With r2SCAN+rVV10, we obtain for a surface O atom (bonded to H and Zr, and to Al of the adsorbate; 0.8 Å above the adsorbate-free surface's top heavy atom) beside intact adsorbed AlCl3 on hydroxylated monoclinic ZrO2(-111), with 4.5 bridging OH per nm² (coverage 0.75 per nm²) (remark: a bond of the surface opens) a d_O-H of 0.96 Å, a d_O-Zr of 2.15 Å and a d(O–Al_ads) of 1.80 Å. Calculations on an O atom (bonded to H and C) of intact adsorbed acetic acid on bare diamond(100), with symmetric dimers (2×1) (surface coverage 0.99 nm⁻²) with r2SCAN+rVV10 (remark: a lower magnetic state wasn't used; at best metastable, as a reacted form is lower) yield a d_O-H of 0.97 Å, a d_O-C of 1.38 Å and a vertical offset Δz from the highest non-H atom of the pre-adsorption surface of 2.3 Å.